Computed values

[RPBE on r²SCAN geometries] TiN (titanium(III) nitride) [No. 225], sodium impurity atoms dissolved, rich limits set by the pure elements or spontaneous vacancies, ignoring other compounds (remark: the same calculation in r2SCAN missed its lab check): Q (V_Ti mechanism, equilibrium, Ti-rich, from the most stable site) = 5.28 eV, Q (V_Ti mechanism, equilibrium, N-rich, from the most stable site) = 3.51 eV
[r2SCAN meta-GGA] Ti2N (dititanium nitride) [No. 136], manganese impurity atoms dissolved, rich limits set by the pure elements or spontaneous vacancies, ignoring other compounds (remark: this method missed its lab check): Q (V_Ti mechanism, equilibrium, Ti-rich, from the most stable site) = 5.92 eV, Q (V_Ti mechanism, equilibrium, N-rich, from the most stable site) = 3.71 eV
[r2SCAN meta-GGA] Ti5Si3 (pentatitanium trisilicide) [No. 193], tin impurity atoms dissolved, rich limits set by the pure elements or spontaneous vacancies, ignoring other compounds (remark: this method missed its lab check; this route is in doubt): Q (V_Ti mechanism, equilibrium, Ti-rich, from the most stable site) = 8.08 eV, Q (V_Ti mechanism, equilibrium, Si-rich, from the most stable site) = 3.84 eV
[RPBE on r²SCAN geometries] TiB2 (titanium diboride) [No. 191], ruthenium impurity atoms dissolved, rich limits set by the pure elements or spontaneous vacancies, ignoring other compounds (remark: the same calculation in r2SCAN missed its lab check; may not be converged with the cell's size; this route is in doubt): Q (V_Ti mechanism, equilibrium, Ti-rich, from the most stable site) = 9.67 eV, Q (V_Ti mechanism, equilibrium, B-rich, from the most stable site) = 6.57 eV